Computed values

DFT-r2SCAN gives Ba3Ga4Sn4 in Immm a ħω_p of 3.42 eV, a root-mean-square Fermi velocity of 6.40 ×10⁵ m/s, a ρ·λ of 31.0 ×10⁻¹⁶ Ω m², a lowest Drude plasma frequency of 1.79 eV, a maximum plasma frequency of 4.02 eV and a ρ_0λ along the best axis of 22.8 ×10⁻¹⁶ Ω m².

DFT-r2SCAN predicts that Bi3PtO7 in C222_1 has a cell volume per atom of 14 Å³/atom.

DFT-r2SCAN gives Y3Ag4MnS8 in C2/m an electron effective mass m_e* along the b direction of 0.24 m0, an electron mass 5° off the c-axis of 0.42 m0 and a m_e* (5° from a*) of 1.6 m0.

r2SCAN+rVV10 gives AuInTe in P3m1 an optical reflectivity R at 450 nm of 67 %, an optical reflectivity R at 550 nm of 57 %, an optical reflectivity R at 633 nm of 58 % and an optical reflectivity R at 650 nm of 59 %.

DFT-HSE06 gives C8H5KO4 in Pca2_1 a calculated minimum vertical gap between the valence and conduction bands of 4.70 eV and a calculated band gap with SOC of 4.68 eV.

r2SCAN+rVV10 gives UIrS4 in P2/m a cell volume per atom of 21 Å³/atom.

DFT-r2SCAN gives ZrNi4Zn in F-43m a CIE L* of 79, a CIELAB a* (+ red, − green) of 8, a CIELAB yellow-blue coordinate b* of 5 and a metric chroma C*_ab of 9.

DFT-HSE06 predicts that C10H6N2O4S in P-1 has a calculated minimum vertical gap between the valence and conduction bands of 2.50 eV and a calculated band gap with SOC of 2.45 eV.